CrNi3Pd12 in P4/mmm; r²SCAN; net magnetic moment μ 0.2 Bohr magnetons per atom